First-principles data

crystal, symmetry, method, average volume per atom [Å³ per atom]
Cs2MnI5, P4/mmm, r²SCAN+U+rVV10, 45
HgCoNpO₆, No. 15, r²SCAN+U, 14